Simulation summary

a shorted capacitor of polar (Pca21) Hf0.5Zr0.5O2 (001) between Mo(110) electrodes, 8 cation planes thick, ordered alloy, bcc Mo strained to fit the film, abrupt single-domain model, polarization counted from cubic fluorite, with 1/2 N added for each outermost cation at its top interface by RPBE on r²SCAN+rVV10 geometries (remark: not checked against measurements; such voltages were far off in lab checks, mostly with the wrong sign) -> built-in voltage (top electron barrier minus bottom, at zero displacement field) -0.03 V